DFT results

Q: What does r²SCAN give for tetragonal Sc-Rh-Pd-In compound Sc$_{5}$Rh$_{2}$PdIn$_{2}$ in #127?
A: The mean Bader effective charge Q$_{B}$ of Sc is 1.48 e, the mean Bader effective charge Q$_{B}$ of Rh is -1.91 e, the mean Bader effective charge Q$_{B}$ of Pd is -2.02 e and the mean Bader effective charge Q$_{B}$ of In is -0.78 e.

Task: estimate the r²SCAN result for monoclinic La-Ru-Au compound La$_{2}$RuAu in #10.
Answer: mean Bader effective charge Q$_{B}$ of La 1.29 e, mean Bader effective charge Q$_{B}$ of Ru -1.40 e and mean Bader effective charge Q$_{B}$ of Au -1.18 e

Q: What does r2SCAN+rVV10 give for Cs2La2US6 in C2/m?
A: The mean Bader effective charge Q$_{B}$ of Cs is 0.82 e, the mean Bader effective charge Q$_{B}$ of La is 1.92 e, the mean Bader effective charge Q$_{B}$ of U is 2.14 e and the mean Bader effective charge Q$_{B}$ of S is -1.27 e.

Task: estimate the r²SCAN result for tetragonal Sr-Au-Ga-Bi compound Sr$_{2}$Au$_{3}$Ga$_{4}$Bi in #115.
Answer: mean Bader effective charge Q$_{B}$ of Sr 1.43 e, mean Bader effective charge Q$_{B}$ of Au -1.17 e, mean Bader effective charge Q$_{B}$ of Ga 0.20 e and mean Bader effective charge Q$_{B}$ of Bi -0.17 e

Q: What does r2SCAN+U+rVV10 give for PbMnCl6 in C2/c?
A: The mean Bader effective charge Q$_{B}$ of Pb is 1.39 e, the mean Bader effective charge Q$_{B}$ of Mn is 1.65 e and the mean Bader effective charge Q$_{B}$ of Cl is -0.51 e.

Task: estimate the r²SCAN result for tetragonal Mo-Cr-Co compound MoCrCo$_{2}$ in #123.
Answer: mean Bader effective charge Q$_{B}$ of Mo 0.30 e, mean Bader effective charge Q$_{B}$ of Cr 0.58 e and mean Bader effective charge Q$_{B}$ of Co -0.44 e

Q: What does r2SCAN+rVV10 give for BaYTe2F in P4/mmm?
A: The mean Bader effective charge Q$_{B}$ of Ba is 1.46 e, the mean Bader effective charge Q$_{B}$ of Y is 2.05 e, the mean Bader effective charge Q$_{B}$ of Te is -1.33 e and the mean Bader effective charge Q$_{B}$ of F is -0.85 e.

Task: estimate the r²SCAN result for rhombohedral Zr-Ti-Zn compound Zr$_{3}$TiZn$_{8}$ in #160.
Answer: mean Bader effective charge Q$_{B}$ of Zr 1.15 e, mean Bader effective charge Q$_{B}$ of Ti 0.98 e and mean Bader effective charge Q$_{B}$ of Zn -0.55 e

Q: What does r²SCAN give for triclinic RuTl$_{2}$Cl$_{2}$F$_{4}$ in #2?
A: The mean Bader effective charge Q$_{B}$ of Tl is 0.87 e, the mean Bader effective charge Q$_{B}$ of Ru is 1.95 e, the mean Bader effective charge Q$_{B}$ of Cl is -0.52 e and the mean Bader effective charge Q$_{B}$ of F is -0.66 e.

Q: What does r²SCAN give for orthorhombic Ba-Ca-Zn compound Ba$_{3}$CaZn$_{3}$ in #63?
A: The mean Bader effective charge Q$_{B}$ of Ba is 0.96 e, the mean Bader effective charge Q$_{B}$ of Ca is 1.09 e and the mean Bader effective charge Q$_{B}$ of Zn is -1.32 e.

Task: estimate the r²SCAN result for V8Mn2Co in C2/m.
Answer: mean Bader effective charge Q$_{B}$ of V 0.40 e, mean Bader effective charge Q$_{B}$ of Mn -0.96 e and mean Bader effective charge Q$_{B}$ of Co -1.26 e

Task: estimate the r²SCAN result for tetragonal Al$_{2}$IrRhMn$_{2}$Ti$_{2}$ in #115.
Answer: mean Bader effective charge Q$_{B}$ of Ti 1.39 e, mean Bader effective charge Q$_{B}$ of Mn -0.33 e, mean Bader effective charge Q$_{B}$ of Rh -2.31 e, mean Bader effective charge Q$_{B}$ of Ir -3.15 e and mean Bader effective charge Q$_{B}$ of Al 1.66 e